DFT results

Crystal	Symmetry	System	Functional	Remark	Electron affinity [eV]	observed
B2 potassium iodide	-	(110) surface, slab thickness = 6.1 Å	PBE+D4	-	1.99	KI (Fm-3m): electron affinity 1.1 eV
3R-tungsten disulfide	R3m	isolated sheet, 2-layer-thick film	optB88-vdW	doubtful	4.06	-
ordered In0.5Ga0.5P	P3m1	(11-20) surface, slab thickness = 4.0 Å	DFT-PBEsol	-	3.85	-
ordered Ge0.5Si0.5O2	P21/c	(010) surface, slab thickness = 6.6 Å	HSE06@PBE	-	5.21	-